orthorhombic ZnGa2GeN4 (Pmn2_1, orthorhombic)
functional: G0W0 from r2SCAN (with r2SCAN's spin-orbit coupling added)
computed least direct gap by G0W0 with spin-orbit coupling: 3.41 eV
computed excess of the least direct gap over the band gap by G0W0 with spin-orbit coupling: 0.00 eV

tetragonal Sr2BeSi2O7 (P-42_1m, tetragonal)
functional: G0W0 from r2SCAN (with r2SCAN's spin-orbit coupling added)
computed least direct gap by G0W0 with spin-orbit coupling: 8.37 eV
computed excess of the least direct gap over the band gap by G0W0 with spin-orbit coupling: 0.22 eV